formula	space group	method	density ρ [g/cm3]	formation energy ΔEcp relative to the most competing phases [meV/atom]	cohesion energy [eV atom⁻¹]	total DOS at the Fermi energy [per eV per atom]
Ti4CN	P2_1/c, monoclinic	r2SCAN meta-GGA	4.74	0	6.30	0.53